## wurtzite gallium mononitride, Mn<sub>Ga</sub> center, charge +2, spin 1, about C3v symmetry, nucleus: Ga with 4 N at 1.93 to 2.04 Å, 3.21 Å from the atom with the most spin, mean of 3 alike
r²SCAN on HSE06 geometries results
remark: the isotropic part lacks core polarization; in a test radical the isotropic part was over 25% off the all-electron value
isotropic hyperfine parameter a(⁶⁹Ga): 21.2 MHz
⁶⁹Ga anisotropic hyperfine parameter b (A∥ = a + 2b): 2.07 MHz